Relaxed structures from a DFT study of a neutral Si atom on As's site in clean GaAs(111)B-2×2

They can include metastable forms and reference structures, such as a clean host or a free molecule. Learned potentials proposed many of the starting structures, and made any amorphous part.

A slab (As71Ga60H18Si, net moment 1 μB), relaxed in r2SCAN+rVV10 with the first 45 atoms held:
150
Lattice="13.834 0 0 6.917 11.9806 0 0 0 32.5" pbc="T T F"
H 12.394 0.087 6
H 0.795 1.204 6
H 7.562 2.704 6
H 5.477 4.08 6
H 7.712 5.197 6
H 14.479 6.697 6
H 12.394 8.073 6
H 14.628 9.191 6
H 7.562 10.691 6
As 0 0 6.51
As 6.917 3.994 6.51
As 13.834 7.987 6.51
H 6.917 0 7.4
H 3.458 1.997 7.4
H 10.375 1.997 7.4
H 13.834 3.994 7.4
H 3.459 5.99 7.4
H 10.376 5.99 7.4
H 6.917 7.987 7.4
H 10.376 9.984 7.4
H 17.293 9.984 7.4
Ga 0 0 8.97
Ga 6.917 0 8.97
Ga 3.458 1.997 8.97
Ga 10.375 1.997 8.97
Ga 6.917 3.994 8.97
Ga 13.834 3.994 8.97
Ga 3.459 5.99 8.97
Ga 10.376 5.99 8.97
Ga 6.917 7.987 8.97
Ga 13.834 7.987 8.97
Ga 10.376 9.984 8.97
Ga 17.293 9.984 8.97
As 2.306 0 9.785
As 9.223 0 9.785
As 5.764 1.997 9.785
As 12.681 1.997 9.785
As 2.306 3.994 9.785
As 9.223 3.994 9.785
As 5.764 5.99 9.785
As 12.681 5.99 9.785
As 9.223 7.987 9.785
As 16.14 7.987 9.785
As 5.764 9.984 9.785
As 12.681 9.984 9.785
Ga 2.281 0 12.242
Ga 9.214 0.001 12.204
Ga 5.782 2.012 12.23
Ga 12.698 1.983 12.23
Ga 9.198 3.994 12.242
Ga 16.132 3.994 12.204
Ga 5.782 5.976 12.23
Ga 12.698 6.005 12.23
Ga 9.214 7.987 12.204
Ga 16.115 7.987 12.242
Ga 5.781 10 12.23
Ga 12.698 9.969 12.23
As 4.616 0 13.015
As 11.52 0.001 13.014
As 4.604 3.994 13.013
As 11.532 3.994 13.017
As 4.616 7.987 13.015
As 11.52 7.987 13.013
As 8.073 1.987 13.069
As 14.99 2.007 13.067
As 8.073 6 13.069
As 14.99 5.98 13.067
As 8.073 9.974 13.067
As 14.99 9.994 13.067
Ga 11.527 0.003 15.436
Ga 4.614 3.994 15.434
Ga 11.528 7.986 15.434
Ga 4.622 0.001 15.48
Ga 8.066 1.99 15.517
Ga 14.984 2.005 15.516
Ga 11.538 3.994 15.483
Ga 8.066 5.997 15.517
Ga 14.982 5.983 15.515
Ga 4.621 7.988 15.481
Ga 8.066 9.977 15.515
Ga 14.982 9.991 15.516
As 13.809 0 16.286
As 3.476 2.015 16.278
As 10.39 1.982 16.286
As 6.893 3.993 16.291
As 3.474 5.973 16.276
As 10.392 6.007 16.282
As 13.808 7.986 16.287
As 10.392 9.967 16.276
As 17.309 10.002 16.277
As 6.913 0 16.362
As 13.83 3.993 16.362
As 6.913 7.987 16.362
Ga 13.776 0.001 18.724
Ga 3.492 2.045 18.719
Ga 10.404 1.956 18.729
Ga 6.86 3.993 18.73
Ga 3.488 5.944 18.716
Ga 10.407 6.036 18.724
Ga 13.775 7.986 18.725
Ga 10.409 9.94 18.716
Ga 17.324 10.032 18.717
Ga 13.832 3.992 18.832
Ga 6.914 7.988 18.832
Ga 13.833 11.979 18.832
As 2.307 0.001 19.314
As 9.22 4 19.34
As 16.139 7.987 19.314
As 9.237 -0.001 19.637
As 5.76 2.005 19.648
As 12.676 1.986 19.648
As 2.32 3.993 19.636
As 5.755 5.98 19.643
As 12.677 5.998 19.648
As 9.238 7.991 19.632
As 12.676 9.972 19.647
As 19.592 9.995 19.645
Ga 2.311 0.001 21.68
Ga 9.223 3.995 21.713
Ga 16.139 7.985 21.68
Ga 12.595 1.834 22.133
Ga 5.673 2.153 22.132
Ga 2.494 3.989 22.123
Ga 5.651 5.828 22.123
Ga 12.592 6.148 22.132
Ga 9.42 8.003 22.116
Ga 12.591 9.819 22.131
Ga 19.504 10.148 22.129
Ga 16.325 11.974 22.125
As 1.202 1.918 22.69
As 8.113 2.052 22.701
As 11.46 3.985 22.704
As 8.089 5.958 22.7
As 15.035 6.062 22.688
As 18.355 7.989 22.689
As 15.032 9.903 22.69
As 8.115 10.063 22.685
As 11.444 11.976 22.691
As 11.527 -0.001 23.305
As 4.611 3.989 23.304
As 11.53 7.983 23.304
Si 8.617 5.043 24.81
As 1.594 1.239 25.007
As 8.503 2.683 25.035
As 10.717 3.961 25.038
As 15.426 6.739 25.006
As 17.574 7.984 25.007
As 15.422 9.223 25.007
As 8.508 10.736 25.005
As 10.66 11.975 25.008

A slab (As71Ga60H18Si), relaxed in r2SCAN+rVV10 with the first 45 atoms held:
150
Lattice="13.834 0 0 6.917 11.9806 0 0 0 32.5" pbc="T T F"
H 12.394 0.087 6
H 0.795 1.204 6
H 7.562 2.704 6
H 5.477 4.08 6
H 7.712 5.197 6
H 14.479 6.697 6
H 12.394 8.073 6
H 14.628 9.191 6
H 7.562 10.691 6
As 0 0 6.51
As 6.917 3.994 6.51
As 13.834 7.987 6.51
H 6.917 0 7.4
H 3.458 1.997 7.4
H 10.375 1.997 7.4
H 13.834 3.994 7.4
H 3.459 5.99 7.4
H 10.376 5.99 7.4
H 6.917 7.987 7.4
H 10.376 9.984 7.4
H 17.293 9.984 7.4
Ga 0 0 8.97
Ga 6.917 0 8.97
Ga 3.458 1.997 8.97
Ga 10.375 1.997 8.97
Ga 6.917 3.994 8.97
Ga 13.834 3.994 8.97
Ga 3.459 5.99 8.97
Ga 10.376 5.99 8.97
Ga 6.917 7.987 8.97
Ga 13.834 7.987 8.97
Ga 10.376 9.984 8.97
Ga 17.293 9.984 8.97
As 2.306 0 9.785
As 9.223 0 9.785
As 5.764 1.997 9.785
As 12.681 1.997 9.785
As 2.306 3.994 9.785
As 9.223 3.994 9.785
As 5.764 5.99 9.785
As 12.681 5.99 9.785
As 9.223 7.987 9.785
As 16.14 7.987 9.785
As 5.764 9.984 9.785
As 12.681 9.984 9.785
Ga 9.215 -0.001 12.205
Ga 5.782 2.011 12.23
Ga 12.7 1.982 12.231
Ga 9.199 3.993 12.242
Ga 16.132 3.992 12.205
Ga 5.783 5.974 12.23
Ga 12.699 6.005 12.23
Ga 9.215 7.985 12.204
Ga 16.116 7.986 12.242
Ga 5.782 9.997 12.23
Ga 12.699 9.968 12.23
Ga 9.199 11.979 12.242
As 4.616 0 13.016
As 11.52 0.001 13.015
As 4.604 3.993 13.015
As 11.532 3.994 13.016
As 4.616 7.987 13.017
As 11.521 7.987 13.015
As 1.157 2.006 13.07
As 8.073 1.988 13.068
As 8.074 6 13.072
As 14.99 5.98 13.068
As 8.073 9.973 13.069
As 14.991 9.993 13.07
Ga 4.616 3.992 15.437
Ga 11.529 7.983 15.436
Ga 18.448 11.977 15.436
Ga 8.066 1.99 15.517
Ga 14.985 2.001 15.52
Ga 11.538 3.994 15.483
Ga 8.068 5.995 15.521
Ga 14.986 5.98 15.517
Ga 4.627 7.982 15.483
Ga 8.068 9.969 15.518
Ga 14.985 9.988 15.52
Ga 11.539 11.977 15.483
As 3.477 2.014 16.285
As 10.39 1.982 16.283
As 6.891 3.994 16.3
As 3.476 5.973 16.285
As 10.392 6.009 16.291
As 13.809 7.985 16.294
As 10.392 9.965 16.285
As 17.311 10 16.283
As 20.726 11.978 16.292
As 6.913 0.001 16.364
As 13.829 3.993 16.364
As 6.913 7.985 16.374
Ga 10.41 1.946 18.724
Ga 3.497 2.037 18.728
Ga 6.866 4.001 18.743
Ga 3.512 5.936 18.729
Ga 10.398 6.035 18.736
Ga 13.779 7.978 18.734
Ga 10.404 9.915 18.728
Ga 17.332 10.022 18.725
Ga 20.697 11.97 18.731
Ga 6.916 0.001 18.834
Ga 13.831 3.993 18.834
Ga 6.929 7.963 18.849
As 16.144 7.983 19.322
As 9.226 11.976 19.322
As 9.225 3.991 19.35
As 9.239 -0.001 19.639
As 12.676 1.984 19.649
As 2.319 3.995 19.637
As 12.675 9.975 19.647
As 5.761 2.012 19.665
As 5.756 5.979 19.693
As 12.671 6.001 19.664
As 9.239 7.988 19.682
As 19.597 9.987 19.66
Ga 9.19 4.054 21.721
Ga 16.153 7.979 21.69
Ga 9.226 11.966 21.69
Ga 9.409 0.003 22.128
Ga 12.587 1.837 22.135
Ga 2.497 3.981 22.123
Ga 12.598 9.812 22.13
Ga 19.516 10.127 22.149
Ga 5.685 2.16 22.16
Ga 5.792 5.813 22.21
Ga 12.581 6.141 22.159
Ga 9.363 7.875 22.202
As 1.195 1.914 22.683
As 8.129 2.079 22.696
As 11.43 3.984 22.699
As 15.034 6.062 22.694
As 18.366 7.971 22.698
As 15.039 9.907 22.683
As 8.125 10.046 22.695
As 11.444 11.977 22.697
Si 8.127 5.894 22.81
As 11.524 0.005 23.307
As 4.593 3.999 23.31
As 11.53 8.004 23.309
As 1.587 1.247 25.006
As 8.516 2.73 25.034
As 10.671 3.974 25.036
As 15.429 6.75 25.012
As 17.575 8 25.013
As 15.42 9.233 25.006
As 8.494 10.744 25.012
As 10.65 11.978 25.015
As 8.523 5.207 25.074

A slab (As71Ga60H18Si, net moment 1 μB), relaxed in r2SCAN+rVV10 with the first 45 atoms held:
150
Lattice="13.834 0 0 6.917 11.9806 0 0 0 32.5" pbc="T T F"
H 12.394 0.087 6
H 0.795 1.204 6
H 7.562 2.704 6
H 5.477 4.08 6
H 7.712 5.197 6
H 14.479 6.697 6
H 12.394 8.073 6
H 14.628 9.191 6
H 7.562 10.691 6
As 0 0 6.51
As 6.917 3.994 6.51
As 13.834 7.987 6.51
H 6.917 0 7.4
H 3.458 1.997 7.4
H 10.375 1.997 7.4
H 13.834 3.994 7.4
H 3.459 5.99 7.4
H 10.376 5.99 7.4
H 6.917 7.987 7.4
H 10.376 9.984 7.4
H 17.293 9.984 7.4
Ga 0 0 8.97
Ga 6.917 0 8.97
Ga 3.458 1.997 8.97
Ga 10.375 1.997 8.97
Ga 6.917 3.994 8.97
Ga 13.834 3.994 8.97
Ga 3.459 5.99 8.97
Ga 10.376 5.99 8.97
Ga 6.917 7.987 8.97
Ga 13.834 7.987 8.97
Ga 10.376 9.984 8.97
Ga 17.293 9.984 8.97
As 2.306 0 9.785
As 9.223 0 9.785
As 5.764 1.997 9.785
As 12.681 1.997 9.785
As 2.306 3.994 9.785
As 9.223 3.994 9.785
As 5.764 5.99 9.785
As 12.681 5.99 9.785
As 9.223 7.987 9.785
As 16.14 7.987 9.785
As 5.764 9.984 9.785
As 12.681 9.984 9.785
Ga 2.282 0.002 12.241
Ga 9.214 0.001 12.205
Ga 5.781 2.013 12.23
Ga 12.699 1.982 12.23
Ga 9.197 3.994 12.241
Ga 16.132 3.994 12.205
Ga 5.781 5.975 12.23
Ga 12.699 6.006 12.23
Ga 9.214 7.987 12.205
Ga 16.116 7.986 12.241
Ga 5.781 9.998 12.23
Ga 12.698 9.97 12.23
As 4.615 0.001 13.017
As 11.521 0 13.011
As 4.604 3.994 13.016
As 11.531 3.994 13.013
As 4.615 7.986 13.017
As 11.521 7.987 13.011
As 8.072 1.988 13.069
As 14.991 2.007 13.069
As 8.072 5.999 13.069
As 14.991 5.98 13.069
As 8.074 9.975 13.065
As 14.991 9.993 13.065
Ga 11.529 0.001 15.432
Ga 4.612 3.994 15.438
Ga 11.529 7.988 15.432
Ga 4.621 0.003 15.484
Ga 8.064 1.991 15.518
Ga 14.985 2.006 15.518
Ga 11.534 3.994 15.477
Ga 8.064 5.996 15.518
Ga 14.985 5.982 15.518
Ga 4.621 7.985 15.484
Ga 8.068 9.98 15.512
Ga 14.985 9.988 15.512
As 13.809 0.001 16.286
As 3.476 2.016 16.289
As 10.39 1.979 16.277
As 6.89 3.993 16.299
As 3.476 5.971 16.289
As 10.39 6.008 16.277
As 13.809 7.985 16.286
As 10.393 9.967 16.277
As 17.31 10.001 16.277
As 13.825 3.993 16.356
As 6.915 7.991 16.356
As 13.832 11.976 16.356
Ga 13.775 0.002 18.724
Ga 10.406 1.948 18.718
Ga 3.493 2.048 18.735
Ga 6.854 3.994 18.742
Ga 3.493 5.94 18.735
Ga 10.406 6.039 18.717
Ga 13.775 7.985 18.724
Ga 10.41 9.938 18.718
Ga 17.327 10.031 18.717
Ga 13.827 3.994 18.823
Ga 6.917 7.991 18.823
Ga 13.834 11.977 18.823
As 2.306 0 19.314
As 9.223 3.994 19.314
As 16.14 7.987 19.314
As 12.672 1.987 19.645
As 16.138 3.993 19.645
As 12.673 6 19.645
As 9.238 7.99 19.635
As 12.678 9.971 19.645
As 19.595 9.997 19.645
As 16.155 11.978 19.635
As 5.767 1.993 19.655
As 5.766 5.993 19.656
Ga 9.227 3.995 21.679
Ga 16.139 7.991 21.679
Ga 9.222 11.979 21.679
Ga 12.569 1.829 22.129
Ga 2.4 3.994 22.147
Ga 12.57 6.158 22.128
Ga 9.426 8.001 22.121
Ga 12.591 9.803 22.129
Ga 19.509 10.165 22.128
Ga 16.343 11.968 22.121
Ga 5.718 2.077 22.155
Ga 5.718 5.91 22.156
As 1.166 1.901 22.69
As 8.149 2.056 22.689
As 11.442 3.993 22.689
As 8.148 5.932 22.69
As 15.001 6.087 22.689
As 18.355 8.025 22.693
As 15.03 9.91 22.687
As 8.114 10.059 22.686
As 11.438 11.943 22.693
Si 4.611 3.993 22.984
As 11.527 -0.001 23.313
As 11.527 7.986 23.313
As 1.58 1.231 25.006
As 8.521 2.75 25.006
As 10.669 3.994 25.01
As 8.52 5.237 25.006
As 15.414 6.757 25.006
As 17.567 8.001 25.008
As 15.416 9.239 25.008
As 8.499 10.729 25.008
As 10.65 11.968 25.008

A slab (As71Ga60H18Si), relaxed in r2SCAN+rVV10 with the first 45 atoms held:
150
Lattice="13.834 0 0 6.917 11.9806 0 0 0 32.5" pbc="T T F"
H 12.394 0.087 6
H 0.795 1.204 6
H 7.562 2.704 6
H 5.477 4.08 6
H 7.712 5.197 6
H 14.479 6.697 6
H 12.394 8.073 6
H 14.628 9.191 6
H 7.562 10.691 6
As 0 0 6.51
As 6.917 3.994 6.51
As 13.834 7.987 6.51
H 6.917 0 7.4
H 3.458 1.997 7.4
H 10.375 1.997 7.4
H 13.834 3.994 7.4
H 3.459 5.99 7.4
H 10.376 5.99 7.4
H 6.917 7.987 7.4
H 10.376 9.984 7.4
H 17.293 9.984 7.4
Ga 0 0 8.97
Ga 6.917 0 8.97
Ga 3.458 1.997 8.97
Ga 10.375 1.997 8.97
Ga 6.917 3.994 8.97
Ga 13.834 3.994 8.97
Ga 3.459 5.99 8.97
Ga 10.376 5.99 8.97
Ga 6.917 7.987 8.97
Ga 13.834 7.987 8.97
Ga 10.376 9.984 8.97
Ga 17.293 9.984 8.97
As 2.306 0 9.785
As 9.223 0 9.785
As 5.764 1.997 9.785
As 12.681 1.997 9.785
As 2.306 3.994 9.785
As 9.223 3.994 9.785
As 5.764 5.99 9.785
As 12.681 5.99 9.785
As 9.223 7.987 9.785
As 16.14 7.987 9.785
As 5.764 9.984 9.785
As 12.681 9.984 9.785
Ga 2.282 -0.001 12.243
Ga 9.215 0 12.204
Ga 5.782 2.012 12.23
Ga 12.698 1.982 12.23
Ga 9.199 3.993 12.242
Ga 16.129 3.992 12.203
Ga 5.785 5.973 12.231
Ga 12.698 6.004 12.23
Ga 9.216 7.983 12.205
Ga 16.116 7.986 12.243
Ga 5.784 9.995 12.23
Ga 12.701 9.971 12.229
As 4.616 0.001 13.02
As 11.521 -0.001 13.011
As 4.6 3.994 13.011
As 11.532 3.994 13.018
As 4.616 7.986 13.02
As 11.523 7.991 13.012
As 8.072 1.988 13.07
As 14.989 2.006 13.072
As 8.073 6 13.075
As 14.989 5.981 13.072
As 8.073 9.973 13.071
As 14.991 9.994 13.072
Ga 4.617 3.988 15.431
Ga 11.531 7.98 15.431
Ga 18.447 11.979 15.43
Ga 8.071 1.998 15.519
Ga 14.982 2.005 15.522
Ga 11.529 3.994 15.485
Ga 8.075 5.982 15.527
Ga 14.984 5.978 15.521
Ga 4.626 7.982 15.487
Ga 8.068 9.97 15.521
Ga 14.984 9.993 15.522
Ga 11.542 11.978 15.487
As 13.806 0.001 16.295
As 3.473 2.016 16.287
As 10.394 1.976 16.291
As 6.88 3.994 16.306
As 3.476 5.971 16.287
As 10.397 6.018 16.297
As 13.809 7.989 16.296
As 10.392 9.965 16.287
As 17.31 10.004 16.286
As 6.914 0.007 16.372
As 13.823 3.995 16.372
As 6.915 7.983 16.373
Ga 3.494 2.033 18.73
Ga 10.377 2.003 18.738
Ga 3.506 5.934 18.73
Ga 10.386 5.959 18.749
Ga 13.785 7.979 18.736
Ga 10.408 9.92 18.73
Ga 17.328 10.031 18.727
Ga 20.691 11.977 18.734
Ga 6.92 0.003 18.847
Ga 6.939 3.973 18.756
Ga 13.826 3.99 18.847
Ga 6.926 7.968 18.847
Si 9.222 3.996 19.347
As 16.148 7.988 19.322
As 9.219 11.975 19.322
As 9.245 0.012 19.644
As 2.32 3.992 19.644
As 9.247 7.974 19.648
As 5.752 2.016 19.657
As 12.662 1.985 19.654
As 5.765 5.964 19.658
As 12.672 6.011 19.657
As 12.677 9.973 19.654
As 19.593 9.993 19.659
Ga 9.226 3.991 21.66
Ga 16.145 7.984 21.69
Ga 9.225 11.976 21.69
Ga 9.404 0.012 22.135
Ga 12.581 1.847 22.142
Ga 5.69 2.154 22.145
Ga 2.5 3.988 22.132
Ga 5.694 5.822 22.145
Ga 12.583 6.133 22.145
Ga 9.405 7.964 22.138
Ga 12.59 9.814 22.139
Ga 19.507 10.144 22.143
As 1.197 1.918 22.693
As 8.127 2.089 22.729
As 11.422 3.991 22.732
As 8.128 5.89 22.734
As 15.033 6.063 22.694
As 18.363 7.982 22.698
As 15.035 9.907 22.693
As 8.117 10.053 22.695
As 11.444 11.978 22.697
As 11.525 0.003 23.312
As 4.613 3.991 23.313
As 11.527 7.983 23.313
As 1.592 1.24 25.012
As 15.429 6.741 25.013
As 17.577 7.987 25.016
As 15.424 9.225 25.012
As 8.503 10.737 25.014
As 10.657 11.974 25.015
As 8.511 2.748 25.063
As 10.657 3.988 25.065
As 8.512 5.226 25.067

A slab (As71Ga60H18Si), relaxed in r2SCAN+rVV10 with the first 45 atoms held:
150
Lattice="13.834 0 0 6.917 11.9806 0 0 0 32.5" pbc="T T F"
H 12.394 0.087 6
H 0.795 1.204 6
H 7.562 2.704 6
H 5.477 4.08 6
H 7.712 5.197 6
H 14.479 6.697 6
H 12.394 8.073 6
H 14.628 9.191 6
H 7.562 10.691 6
As 0 0 6.51
As 6.917 3.994 6.51
As 13.834 7.987 6.51
H 6.917 0 7.4
H 3.458 1.997 7.4
H 10.375 1.997 7.4
H 13.834 3.994 7.4
H 3.459 5.99 7.4
H 10.376 5.99 7.4
H 6.917 7.987 7.4
H 10.376 9.984 7.4
H 17.293 9.984 7.4
Ga 0 0 8.97
Ga 6.917 0 8.97
Ga 3.458 1.997 8.97
Ga 10.375 1.997 8.97
Ga 6.917 3.994 8.97
Ga 13.834 3.994 8.97
Ga 3.459 5.99 8.97
Ga 10.376 5.99 8.97
Ga 6.917 7.987 8.97
Ga 13.834 7.987 8.97
Ga 10.376 9.984 8.97
Ga 17.293 9.984 8.97
As 2.306 0 9.785
As 9.223 0 9.785
As 5.764 1.997 9.785
As 12.681 1.997 9.785
As 2.306 3.994 9.785
As 9.223 3.994 9.785
As 5.764 5.99 9.785
As 12.681 5.99 9.785
As 9.223 7.987 9.785
As 16.14 7.987 9.785
As 5.764 9.984 9.785
As 12.681 9.984 9.785
Ga 2.283 0 12.241
Ga 5.782 2.013 12.23
Ga 12.7 1.981 12.231
Ga 9.198 3.994 12.242
Ga 16.133 3.993 12.205
Ga 5.783 5.974 12.231
Ga 12.698 6.004 12.229
Ga 9.214 7.985 12.204
Ga 16.118 7.984 12.243
Ga 5.783 9.995 12.231
Ga 12.7 9.968 12.231
Ga 16.133 11.977 12.204
As 4.616 0.001 13.018
As 11.521 0 13.016
As 4.603 3.994 13.019
As 11.532 3.993 13.017
As 4.616 7.986 13.022
As 11.52 7.987 13.016
As 1.157 2.007 13.072
As 8.073 1.986 13.066
As 8.073 6 13.072
As 14.988 5.98 13.067
As 8.074 9.976 13.067
As 14.991 9.993 13.072
Ga 4.618 4.001 15.442
Ga 11.531 7.982 15.438
Ga 18.449 11.973 15.438
Ga 4.622 0.001 15.484
Ga 1.154 2.001 15.521
Ga 8.067 1.989 15.513
Ga 11.539 3.993 15.484
Ga 8.058 5.997 15.522
Ga 14.99 5.978 15.515
Ga 4.63 7.972 15.491
Ga 8.067 9.965 15.514
Ga 14.988 9.987 15.521
As 3.478 2.019 16.291
As 10.39 1.98 16.283
As 6.895 3.99 16.307
As 3.466 5.974 16.3
As 10.388 6.008 16.288
As 13.81 7.986 16.295
As 10.392 9.968 16.282
As 17.311 9.998 16.289
As 20.727 11.978 16.293
As 6.913 0.002 16.368
As 13.829 3.994 16.368
As 6.916 7.993 16.384
Ga 10.41 1.943 18.724
Ga 3.496 2.043 18.737
Ga 10.406 6.029 18.733
Ga 13.79 7.981 18.735
Ga 10.418 9.927 18.724
Ga 17.333 10.012 18.732
Ga 20.698 11.966 18.732
Ga 6.92 -0.001 18.838
Ga 6.836 4.047 18.751
Ga 13.835 3.983 18.84
Ga 3.567 5.927 18.752
Ga 6.896 7.912 18.868
As 9.214 3.989 19.324
As 16.147 7.971 19.323
As 9.227 11.976 19.322
As 2.314 4 19.642
As 9.237 7.995 19.639
As 16.156 11.978 19.645
As 5.767 2.017 19.657
As 12.673 1.98 19.651
Si 5.757 5.984 19.682
As 12.677 6 19.656
As 5.767 9.986 19.654
As 12.681 9.976 19.653
Ga 9.225 4.003 21.694
Ga 16.161 7.986 21.693
Ga 9.223 11.965 21.69
Ga 9.409 -0.001 22.136
Ga 12.594 1.823 22.135
Ga 5.665 2.163 22.144
Ga 2.506 3.982 22.131
Ga 5.665 5.792 22.075
Ga 12.601 6.146 22.142
Ga 9.412 7.96 22.127
Ga 12.592 9.815 22.136
Ga 19.496 10.124 22.137
As 1.201 1.91 22.692
As 8.118 2.075 22.698
As 11.451 3.984 22.691
As 8.107 5.903 22.724
As 15.042 6.064 22.696
As 18.364 7.967 22.726
As 15.031 9.905 22.69
As 8.113 10.042 22.69
As 11.442 11.974 22.698
As 4.611 3.993 23.335
As 11.529 7.983 23.311
As 18.445 11.974 23.311
As 1.584 1.225 25.012
As 8.53 2.739 25.02
As 10.693 3.962 25.015
As 8.557 5.223 25.034
As 15.411 6.751 25.019
As 17.551 8.012 25.035
As 15.393 9.235 25.015
As 8.502 10.723 25.008
As 10.652 11.966 25.015

A slab (As71Ga60H18Si), relaxed in r2SCAN+rVV10 with the first 45 atoms held:
150
Lattice="13.834 0 0 6.917 11.9806 0 0 0 32.5" pbc="T T F"
H 12.394 0.087 6
H 0.795 1.204 6
H 7.562 2.704 6
H 5.477 4.08 6
H 7.712 5.197 6
H 14.479 6.697 6
H 12.394 8.073 6
H 14.628 9.191 6
H 7.562 10.691 6
As 0 0 6.51
As 6.917 3.994 6.51
As 13.834 7.987 6.51
H 6.917 0 7.4
H 3.458 1.997 7.4
H 10.375 1.997 7.4
H 13.834 3.994 7.4
H 3.459 5.99 7.4
H 10.376 5.99 7.4
H 6.917 7.987 7.4
H 10.376 9.984 7.4
H 17.293 9.984 7.4
Ga 0 0 8.97
Ga 6.917 0 8.97
Ga 3.458 1.997 8.97
Ga 10.375 1.997 8.97
Ga 6.917 3.994 8.97
Ga 13.834 3.994 8.97
Ga 3.459 5.99 8.97
Ga 10.376 5.99 8.97
Ga 6.917 7.987 8.97
Ga 13.834 7.987 8.97
Ga 10.376 9.984 8.97
Ga 17.293 9.984 8.97
As 2.306 0 9.785
As 9.223 0 9.785
As 5.764 1.997 9.785
As 12.681 1.997 9.785
As 2.306 3.994 9.785
As 9.223 3.994 9.785
As 5.764 5.99 9.785
As 12.681 5.99 9.785
As 9.223 7.987 9.785
As 16.14 7.987 9.785
As 5.764 9.984 9.785
As 12.681 9.984 9.785
Ga 9.214 0.001 12.202
Ga 5.786 2.02 12.231
Ga 12.698 1.981 12.231
Ga 9.189 3.994 12.243
Ga 16.135 3.989 12.202
Ga 5.791 5.961 12.233
Ga 12.699 6.002 12.231
Ga 9.215 7.978 12.203
Ga 16.121 7.983 12.243
Ga 5.783 9.992 12.231
Ga 12.7 9.97 12.23
Ga 9.203 11.978 12.243
As 4.618 0.005 13.022
As 11.519 0 13.016
As 4.592 3.994 13.024
As 11.527 3.995 13.021
As 4.619 7.982 13.022
As 11.522 7.99 13.017
As 8.075 1.984 13.078
As 14.988 2.006 13.073
As 8.077 6.007 13.084
As 14.99 5.98 13.072
As 8.074 9.973 13.072
As 14.991 9.995 13.071
Ga 11.54 7.98 15.438
Ga 18.447 11.975 15.436
Ga 4.627 0.002 15.491
Ga 1.151 1.994 15.521
Ga 8.038 2.046 15.531
Ga 4.685 3.973 15.451
Ga 11.536 3.99 15.49
Ga 8.048 5.923 15.543
Ga 14.996 5.977 15.521
Ga 4.632 7.969 15.49
Ga 8.068 9.965 15.52
Ga 14.988 9.991 15.519
As 3.468 2.023 16.279
As 10.38 1.976 16.278
Si 6.886 3.999 16.305
As 3.481 5.957 16.281
As 10.39 6.018 16.28
As 13.816 7.991 16.295
As 10.394 9.966 16.284
As 17.311 9.999 16.286
As 20.721 11.978 16.296
As 6.922 0.011 16.362
As 13.83 3.994 16.368
As 6.924 7.978 16.365
Ga 3.505 2.036 18.721
Ga 10.407 1.958 18.719
Ga 6.848 3.99 18.665
Ga 3.509 5.938 18.723
Ga 10.408 6.02 18.72
Ga 13.782 7.984 18.733
Ga 10.409 9.927 18.725
Ga 17.326 10.03 18.727
Ga 20.697 11.975 18.733
Ga 6.912 0.006 18.831
Ga 13.84 3.989 18.837
Ga 6.913 7.972 18.833
As 9.211 3.991 19.333
As 16.146 7.983 19.325
As 9.227 11.977 19.324
As 9.236 0.004 19.641
As 2.328 3.99 19.643
As 9.238 7.978 19.643
As 5.766 2.016 19.669
As 12.676 1.985 19.653
As 5.768 5.968 19.673
As 12.678 5.999 19.654
As 12.678 9.974 19.653
As 19.594 9.99 19.656
Ga 9.231 3.992 21.694
Ga 16.146 7.986 21.692
Ga 9.227 11.976 21.691
Ga 9.412 0 22.129
Ga 12.592 1.833 22.138
Ga 5.672 2.153 22.144
Ga 2.5 3.99 22.131
Ga 5.672 5.827 22.148
Ga 12.594 6.148 22.139
Ga 9.412 7.978 22.13
Ga 12.588 9.819 22.136
Ga 19.507 10.141 22.139
As 1.201 1.917 22.696
As 8.118 2.072 22.702
As 11.448 3.991 22.706
As 8.118 5.909 22.706
As 15.037 6.064 22.697
As 18.359 7.987 22.71
As 15.032 9.908 22.694
As 8.116 10.053 22.694
As 11.441 11.975 22.708
As 4.61 3.99 23.322
As 11.529 7.984 23.311
As 18.445 11.979 23.311
As 1.587 1.234 25.015
As 8.518 2.747 25.023
As 10.668 3.989 25.025
As 8.518 5.231 25.025
As 15.421 6.746 25.016
As 17.568 7.996 25.025
As 15.414 9.23 25.014
As 8.496 10.731 25.015
As 10.65 11.965 25.023
